Calculated properties

r2SCAN meta-GGA predicts that ScPdP in Pnma has an atomic volume of 15.8 A^3/atom.
PET-OMat-S (machine-learned potential) gives GaCu4Gd in F-43m an atomic volume of 15.1 A^3/atom.